1. free-standing (101) slab of polar orthorhombic (Pca21) Hf0.5Zr0.5O2 with 10 cation layers, polar axis along c, alternating Hf and Zr planes, clean surfaces: r²SCAN+rVV10 (remark: not checked against measurements; includes the effect of the field from its faces' net charge; it may have no barrier to the lower form; only metastable) excess energy over the most stable geometry identified for the same slab 61 meV per cation
2. bare GaN(10-10), surface N atom (bonded to H and 3 Ga; level with the adsorbate-free surface's top heavy atom) beside reacted H2O (split into OH (on Ga) and H (on N)), coverage 1.01 per nm²: r²SCAN ΔSCF on r²SCAN+rVV10 geometries (remark: its lab check passed, but had no case like this; other products may be lower) N 1s BE (vs. E_vac of the adsorbate-free surface, one-point calibration to experiment) 402.70 eV, ΔE_B(N 1s) relative to the substrate line 0.91 eV, initial-state term of ΔE_B(N 1s) relative to the substrate line 0.13 eV, N 1s core-level shift from the substrate line (final-state part only) 0.78 eV
3. zinc blende GaP, nearest-neighbor N_P–V_Ga pair, charge -1, spin 1, about C3v symmetry, nucleus: N with 3 Ga at 1.91 Å, part of the defect, 4.12 Å from the atom with the most spin: HSE06 ¹⁴N A-tensor eigenvalue of smallest magnitude -0.39 MHz, ¹⁴N A-tensor eigenvalue of intermediate magnitude -0.39 MHz, largest-magnitude principal value of the ¹⁴N hyperfine tensor -0.41 MHz, core-polarization contribution to the ¹⁴N isotropic hyperfine coupling constant -0.09 MHz
4. Al-vacancy defect near the interface between Al2O3 and Al0.25Ga0.75N(0001), 4.1 Å deep in Al0.25Ga0.75N from interface 2, the N-polar (000-1) face of Al0.25Ga0.75N in contact with Al2O3, 4-fold N coordinated: TASK (remark: one site in one model; the defect moves or rebonds away from this site; the same calculation in HSE06 missed its lab check) trap energy E_T − E_V for the +3/0 transition, with respect to the Al0.25Ga0.75N valence band 0.26 eV
5. wurtzite AlN [P63mc], Cl on N's site, net spin 0 μB at charge +2 and 1 μB at charge +1: HISS (remark: from an extrapolated curve; such values missed their lab check) E(q = +1, R_eq of q = +2) − E(q = +1, R_eq of q = +1) 1.37 eV, Huang–Rhys factor on the q = +1 potential energy surface, starting from the q = +2 structure 22
6. amorphous multicomponent oxide with In, Ga and Zn cations in a mole ratio of 3:1:2, O atom (bonded to 1 In, 2 Ga and 1 Zn; 2.49 Å from the defect) at an O vacancy with one H 2.3 Å away (charge -1; as H on metal; the missing O was bonded to 3 In and 1 Ga; the metals nearest to the vacant site are Ga at 1.8 Å, In at 2.1 Å, In at 2.3 Å, In at 2.7 Å and Zn at 3.0 Å): HSE06 on r²SCAN geometries (remark: such values missed their lab check; a learned potential made the glass; the structure isn't a minimum in HSE06; it may ionize in a larger cell; metals trap two of the electrons, and in HSE06 such forms are almost never as stable as charge +1) C_Q(¹⁷O) -4.01 MHz
7. Zn at the Rh(111)/α-Al2O3(0001) coincidence interface with Al-terminated α-Al2O3, Rh-site substitutional solute 3.2 Å off the interface plane, 1 solute per 0.75 nm², 3:1 surface-cell ratio, 30° in-plane rotation, Al2O3 under -2.2% and -2.2% strain: r²SCAN (remark: not checked against measurements; an idealized interface, with no sites tried inside the Al2O3; the cell's two interfaces act on each other across the thin layer; the host has moments that may be an artifact) segregation energy ΔE_seg from a bulk Rh substitutional site (negative if bound) -0.28 eV
8. pristine Ru(0001) slab, band of the symmetric Ru-C stretch of CH3 bonded to three Ru (one mode per cell) at the reacting site after the step OMe* → O* + CH3* (earlier: OMe is adsorbed alone), cell covering 1.0 square nanometres: PBEsol (remark: not checked against measurements; the product may have lower forms) infrared band strength per cell for out-of-plane polarisation 0.0 km/mol
9. substitutional Ta on the Al site at the Σ3 (112)[1-10] symmetric tilt grain boundary of CsCl-type RhAl, one impurity atom per 0.87 nm²: r²SCAN (remark: not checked against measurements) lowest segregation energy, referenced to a substitutional site in bulk RhAl (negative values favour segregation) -0.69 eV
10. bulk SnF4 [I4/mmm], etch reaction SnF4(s) + 2 Htfac(g) → SnF2(tfac)2(g) + 2 HF(g) (tfac = trifluoroacetylacetonate): HSE06-D3(BJ)//r²SCAN+rVV10 (remark: only r2SCAN+rVV10 has a lab check's verdict) total reaction energy per atom removed 0.96 eV
11. gas-phase reaction NiCl2 + H2O2 → Ni(OOH)Cl + HCl: r²SCAN-D4//ωB97X-D3(BJ) (remark: the same calculation in ωB97M-V missed its lab check on transition metals' reaction enthalpies) enthalpy change from reactants to products at 298 K 28.1 kJ/mol
12. Ga2O3 in the amorphous phase, Ga atom (bonded to 5 O; 3.73 Å from the defect) at an O vacancy (charge 0; the missing O was bonded to 3 Ga; nearest metals Ga at 1.6 Å, Ga at 1.7 Å, Ga at 1.8 Å, Ga at 3.2 Å and Ga at 3.4 Å): HSE06 on r²SCAN geometries (remark: such values missed their lab check; a learned potential made the glass) ⁷¹Ga quadrupolar coupling constant C_Q -23.9 MHz